Simulation summary

| formula | space group | system | functional | remark | result |
|---|---|---|---|---|---|
| PbS3 | P21/m | (102) surface, ending in Pb (out of PbS) over S (out of PbS) and S | r2SCAN+rVV10 | - | mean in-plane tensile surface stress 0.5 N/m |
| SnSrO3 | Imma, No. 74 | nitrogen on the oxygen site (N_O), 8g site at (0.25, 0.04, 0.25) | hybrid DFT (HSE06) | The perfect crystal gains by a distortion that a defect or a carrier set off in another calculation, so it is probably unstable at 0 K, and these numbers are for the undistorted form | FWHM at 300 K of the luminescence from hole capture by a centre of charge -1 0.64 eV |
| Ta5N6 | P6_3/mcm, No. 193 | dilute Sb impurity | DFT (r2SCAN) | it replaces Ta; with a chemical potential of -1.7 eV for the replaced atom | solution energy relative to the elemental solute 4.34 eV |
| NiGa2S4 | P-3m1 | - | r2SCAN+rVV10 | - | exfoliation energy per unit area 16.3 meV/Å²; exfoliation energy per atom 26 meV/atom; monolayer ionization energy 4.85 eV; electron affinity of an isolated layer 3.66 eV; layer height h from lowest to highest nucleus 8.84 angstrom |
| rutile GeO2 | P4_2/mnm, No. 136 | diffusion of germanium-site niobium via germanium vacancies, q=-3 | DFT (r2SCAN) | - | migration energy (E_m) parallel to [0 0 1] 4.22 eV; highest TS energy among impurity hops 3.20 eV; upper limit of the migration energy for three-dimensional diffusion 4.33 eV |
| Al2Sr3P4 | C2/c, No. 15 | lithium on the strontium site (Li_Sr), 4e (0, 0.1, 0.25) | hybrid DFT (HSE06) | - | transition level ε(1+/1-) measured from the VBM 0.44 eV; transition level ε(1+/1-) measured down from the CBM 1.54 eV |
| Mo4ThRb4O16 | C2/c, No. 15 | yttrium on the thorium site (Y_Th) | DD-RSH-CAM | - | transition level ε(1+/0) measured from the VBM 2.41 eV; transition level ε(1+/0) measured down from the CBM 4.84 eV; transition level ε(0/1-) measured from the VBM 2.66 eV; transition level ε(0/1-) measured down from the CBM 4.59 eV |
| Ni2Mn3O8 | C2/m | (110) surface, ending in O over O and Ni | r2SCAN+U | - | outward displacement of the outermost O atoms relative to the slab centre 0.01 angstrom |
| MgIn2SnAs4 | I-42m | Er on In's site, in the growth that favours it most | r2SCAN+rVV10 with HSE06 band edges | - | ΔH_f (E_F = E_VBM + E_g/2) 1.59 eV |
| Cr2Nb4Si5 | Ibam, No. 72 | Cr_Nb + Nb_Cr antisite pair, charge: 0 | DFT (r2SCAN) | - | formation energy of a close antisite pair 0.38 eV |
| ZnCd2Te3 | Cc, No. 9 | - | r2SCAN+rVV10 | - | heat of formation -0.52 eV per atom |
| ZnHgMg2S4 (102) surface | I-42m, No. 121 | ZnHgMg2S4-terminated, with ZnHgMg2S4 beneath | DFT (r2SCAN) | - | surface energy γ 0.53 J/m² |
| NbAs2 | C2/m | neutral As vacancy, site 4i at 0.14 0 0.53, As-rich | DFT (r2SCAN) | - | formation enthalpy 2.75 eV |
| HfScCuSe4 | Imma, No. 74 | niobium on the hafnium site (Nb_Hf) | r2SCAN with HSE06 band edges | - | transition level ε(1+/0) measured from the VBM 0.25 eV; transition level ε(1+/0) measured down from the CBM 0.33 eV |
| Ti2LaO5 (010) surface | Pmmn, No. 59 | O-terminated, with Ti beneath | DFT (r2SCAN) | - | mean in-plane tensile surface stress 1.9 N/m |
| Sr3B2S6 | C2/c, No. 15 | nitrogen on the sulfur site (N_S), Wyck. 8f, x/a = 0.07, y/b = 0.2, z/c = 0.93 | r2SCAN with HSE06 band edges | - | zero-phonon line for electron capture in charge state 0 2.01 eV; reorganisation energy λ for electron capture by a centre of charge 0 1.19 eV; avg. phonon energy (e⁻ capture at q = 0) 43 meV; Huang–Rhys factor (lower bound) for electron capture in the 0 charge state 27.8; classical activation energy for non-radiative electron capture by a centre of charge 0 0.14 eV; emission peak energy for radiative electron capture in charge state 0 0.81 eV |